Computed values

compound & space group & system & theory & remark & overall reaction energy, normalized per atom removed [eV] \\
\hline
ScF₃(100), fivefold site & - & reaction Sc* + 3 F* + 2 NH3(g) → Sc vacancy + ScF3(NH3)2(g) at a top Sc atom (originally bonded to 5 F), 1.62 nm² cell & RPBE//r2SCAN+rVV10 & not checked against measurements; the vacancy's form may be peculiar to r2SCAN+rVV10 & 2.68 \\
α-AlF₃ (11-20) surface & - & reaction Al* + 3 F* + H(Me2amd)(g) → Al vacancy + AlF2(Me2amd)(g) + HF(g) (Me2amd = N,N'-dimethylacetamidinate) at a top Al atom (originally bonded to 5 F), 1.39 nm² cell & HSE06-D3(BJ)//r2SCAN+rVV10 & r2SCAN+rVV10 missed its lab check on which materials etch & 3.43 \\
bulk NiCl2 & R-3m & etch reaction NiCl2(s) + H(Me2amd)(g) → NiCl(Me2amd)(g) + HCl(g) (Me2amd = N,N'-dimethylacetamidinate) & HSE06-D3(BJ)//r2SCAN+rVV10 & only r2SCAN+rVV10 has a lab check's verdict & 2.66 \\
fluorinated monoclinic ZrO2(-111), with 18.0 F per nm² & - & reaction Zr* + 4 F* + 3 HCl(g) → Zr vacancy + ZrFCl3(g) + 3 HF(g) at a top Zr atom (originally bonded to already come out onto the surface, 6.4 Å from its site, and has 6 F), in a rebuilt form of the surface, 1.33 nm² cell & HSE06-D3(BJ)//r2SCAN+rVV10 & r2SCAN+rVV10 missed its lab check on which materials etch; the surface has many rebuilt forms, and lower ones may exist; the surface is metastable, as it has a lower form & 2.89 \\
F-terminated α-Al₂O₃(0001) (15.3 F/nm²) & - & reaction Al* + 3 F* + DME(g) → Al vacancy + AlF3(DME)(g) (DME = 1,2-dimethoxyethane) at a top Al atom (originally bonded to 3 O and 3 F), 1.37 nm² cell & RPBE//r2SCAN+rVV10 & not checked against measurements & 1.55 \\
crystalline LaF₃ & P-3c1 & etch reaction LaF3(s) + 3 HBr(g) → LaBr3(g) + 3 HF(g) & rev-vdW-DF2//r2SCAN+rVV10 & only r2SCAN+rVV10 has a lab check's verdict & 4.16 \\
fluorinated β-Ga₂O₃(010), θ(F) = 11.6 nm⁻² & - & reaction Ga* + 3 F* + Htfac(g) → Ga vacancy + GaF2(tfac)(g) + HF(g) (tfac = trifluoroacetylacetonate) at a top Ga atom (originally bonded to 3 F and 2 O), 1.37 nm² cell & ωB97M-V//r2SCAN+rVV10 & r2SCAN+rVV10 missed its lab check on which materials etch; the surface is metastable, as it has a lower form & 3.95 \\
chlorine-terminated m-HfO₂(-111) with a Cl surface density of 9.2 nm⁻² & - & reaction Hf* + 4 Cl* + 3 H2(g) → Hf vacancy + HfH3Cl(g) + 3 HCl(g) at a top Hf atom (originally bonded to 4 O and 3 Cl), 1.31 nm² cell & ωB97M-V//r2SCAN+rVV10 & r2SCAN+rVV10 missed its lab check on which materials etch; includes the strain of a crowded layer; may include a rearrangement of the surface & 7.83 \\
crystalline MgCl₂ & R-3m & etch reaction MgCl2(s) + H2(g) → MgHCl(g) + HCl(g) & r2SCAN+rVV10 & - & 4.59 \\
(110) ZnF₂ & - & reaction Zn* + 2 F* + 2 HBr(g) → Zn vacancy + ZnBr2(g) + 2 HF(g) at a top Zn atom (originally bonded to 5 F), 1.65 nm² cell & RPBE//r2SCAN+rVV10 & r2SCAN+rVV10 missed its lab check on which materials etch & 0.27 \\
a-AlOF & - & reaction Al* + 3 F* + 2 HCl(g) → Al vacancy + AlFCl2(g) + 2 HF(g) at a top Al atom (originally bonded to 4 F and 2 O), in a rebuilt form of the surface, 1.39 nm² cell & r2SCAN+rVV10 & this method missed its lab check on which materials etch; one site of one small amorphous model & 6.02 \\
(100) face of β-ZrF₄ & - & reaction Zr* + 4 F* + 2 Hhfac(g) → Zr vacancy + ZrF2(hfac)2(g) + 2 HF(g) at a top Zr atom (originally bonded to 6 F), 1.54 nm² cell & HSE06-D3(BJ)//r2SCAN+rVV10 & r2SCAN+rVV10 missed its lab check on which materials etch & 2.75 \\
GaF₃(01-12) carrying one additional GaF₃ formula unit & - & reaction Ga* + 3 F* + HCl(g) → GaF2Cl(g) + HF(g) at the added Ga atom (originally bonded to 6 F), 2.01 nm² cell & HSE06-D3(BJ)//r2SCAN+rVV10 & r2SCAN+rVV10 missed its lab check on which materials etch & 2.01 \\
amorphous ZrF4 & - & reaction Zr* + 4 F* + Hhfac(g) → Zr vacancy + ZrF3(hfac)(g) + HF(g) at a top Zr atom (originally bonded to 6 F), 1.39 nm² cell & ωB97M-V//r2SCAN+rVV10 & r2SCAN+rVV10 missed its lab check on which materials etch; one site of one small amorphous model & 2.85 \\
bulk YF3 & Pnma & etch reaction YF3(s) + 2 H2(g) → YH2F(g) + 2 HF(g) & ωB97M-V//r2SCAN+rVV10 & only r2SCAN+rVV10 has a lab check's verdict & 9.48 \\
SnF4(001) & - & reaction Sn* + 4 F* + 4 SiCl4(g) → Sn vacancy + SnCl4(g) + 4 SiFCl3(g) at a top Sn atom (originally bonded to 6 F), 1.65 nm² cell & HSE06-D3(BJ)//r2SCAN+rVV10 & r2SCAN+rVV10 missed its lab check on which materials etch & 0.47 \\
crystalline MgF₂ & P42/mnm & etch reaction MgF2(s) + 2 HBr(g) → MgBr2(g) + 2 HF(g) & HSE06-D3(BJ)//r2SCAN+rVV10 & only r2SCAN+rVV10 has a lab check's verdict & 3.49 \\
(01-12) InF₃ & - & reaction In* + 3 F* + 2 SiCl4(g) → In vacancy + InFCl2(g) + 2 SiFCl3(g) at a top In atom (originally bonded to 6 F), 1.17 nm² cell & rev-vdW-DF2//r2SCAN+rVV10 & r2SCAN+rVV10 missed its lab check on which materials etch & 2.13 \\
CoCl₂(10-14) carrying one additional CoCl₂ formula unit & - & reaction Co* + 2 Cl* + 2 H(Me2amd)(g) → Co(Me2amd)2(g) + 2 HCl(g) (Me2amd = N,N'-dimethylacetamidinate) at the added Co atom (originally bonded to 4 Cl), 1.49 nm² cell & r2SCAN+rVV10 & this method missed its lab check on which materials etch; another spin state is close in energy & 2.03 \\
(001) CuCl₂ & - & reaction Cu* + 2 Cl* + 2 CH4(g) → Cu vacancy + Cu(CH3)2(g) + 2 HCl(g) at a top Cu atom (originally bonded to 4 Cl), 1.67 nm² cell & rev-vdW-DF2//r2SCAN+rVV10 & r2SCAN+rVV10 missed its lab check on which materials etch; a lower magnetic state may exist; its electronic state is in doubt & 5.70 \\
(100) face of ZnCl₂ in the δ phase & - & reaction Zn* + 2 Cl* + N2H4(g) → Zn vacancy + ZnCl2(N2H4)(g) at a top Zn atom (originally bonded to 4 Cl), 1.82 nm² cell & rev-vdW-DF2//r2SCAN+rVV10 & not checked against measurements & 1.30 \\
bulk In2O3 & Ia-3 & etch reaction 1/2 In2O3(s) + 3 HCl(g) + CH3CN(g) → InCl3(CH3CN)(g) + 1.5 H2O(g) & r2SCAN+rVV10 & the last uptake includes an O atom's return to its site & -1.04 \\